First-principles data

Task: estimate the r²SCAN result for interstitial H next to interstitial H in α-SnO in P4/nmm (charge +2, C1 symmetry, local vibrational mode: the highest of 6, mainly a stretch of O-H) (remark: the structure may be metastable in r2SCAN).
Answer: isotope shift of the harmonic frequency on replacing both H atoms of the defect with D -919.4 cm-1, H/D wavenumber ratio in the harmonic approximation on deuteration of both of the defect's hydrogen atoms 1.373 and ¹⁶O → ¹⁸O isotope shift of the harmonic frequency for an O atom 0.98 Å from the defect H atom -11.3 cm-1

Task: estimate the r2SCAN-D4//ωB97X-D3(BJ) result for the reactant complex of the gas-phase abstraction SiH(N(CH3)2)3 + Cl → SiH(N(CH2)(CH3))(N(CH3)2)2 + HCl (total electron spin 1/2) (remark: not checked against measurements).
Answer: ΔH(298 K) relative to separated reactants -112.2 kJ mol⁻¹

Q: What does HSE06 on r2SCAN geometries give for an O atom (bonded to 1 In, 2 Ga and 1 Zn; 2.62 Å from the defect) at an O vacancy holding one H (charge -1; as H on metal; the missing O was bonded to 1 In, 1 Ga and 2 Zn; nearest metals Ga at 1.7 Å, Zn at 1.9 Å, In at 2.1 Å, Zn at 2.2 Å and Zn at 3.4 Å) in melt-quenched amorphous InGaZnO4 (quench rate 270 K/ps) (remark: such values missed their lab check; a learned potential made the glass; metals trap two of the electrons, and in HSE06 such forms are almost never as stable as charge +1)?
A: The ¹⁷O quadrupole coupling constant (C_Q) is -2.99 MHz.

Task: estimate the r²SCAN result for Ni-site Na in Ni-Al compound Ni2Al3 in P-3m1 (remark: not checked against measurements).
Answer: heat of solution of sodium (references: bulk Na and bulk Ni) 4.21 eV